Computed values

A Ga atom (bonded to 4 O; 3.39 Å from the defect) at interstitial H (charge -1; as a hydroxyl; nearest metals Zn at 2.4 Å, Zn at 2.5 Å, Zn at 2.6 Å, In at 3.3 Å and Ga at 3.4 Å) in low-density non-crystalline InGaZnO4 (mass density 5.53 g/cm³) was studied in LAK on r2SCAN geometries (remark: such values missed their lab check; a learned potential made the glass; it may ionize in a larger cell; metals trap two of the electrons, and in HSE06 such forms are almost never as stable as charge +1; includes a lasting rearrangement of the glass), where its NQCC C_Q for Ga-71 equals -11.9 MHz.

Within LAK on r2SCAN geometries, a Ga atom (bonded to 6 O; 2.38 Å from the defect) at interstitial H (charge -1; as a hydroxyl; nearest metals Ga at 2.4 Å, Zn at 2.6 Å, In at 2.7 Å, Ga at 2.8 Å and In at 2.9 Å) in amorphous multicomponent oxide with In, Ga and Zn cations in a mole ratio of 3:2:1 (remark: such values missed their lab check; a learned potential made the glass; it may ionize in a larger cell; metals trap two of the electrons, and in HSE06 such forms are almost never as stable as charge +1) is found to have a NQCC C_Q for Ga-71 of 11.9 MHz.

Within HSE06 on r2SCAN geometries, a Ga atom (bonded to 5 O; to 4 O without the defect; 3.70 Å from the defect) at an O vacancy holding one H (charge +1; as H on metal; the missing O was bonded to 3 Ga; nearest metals Ga at 1.8 Å, Ga at 2.0 Å, Ga at 2.3 Å, Ga at 3.3 Å and Zn at 3.4 Å) in amorphous gallium-zinc oxide (2:1 Ga:Zn) (remark: such values missed their lab check; a learned potential made the glass) is found to have a NQCC C_Q for Ga-71 of -16.7 MHz.

A Ga atom (bonded to 5 O at 1.91 to 2.09 Å) in amorphous form of Ga2O3 (melt-quench model no. 1, without defects) was studied in HSE06 on r2SCAN geometries (remark: such values missed their lab check; a learned potential made the glass), where its NQCC C_Q for Ga-71 equals -19.5 MHz.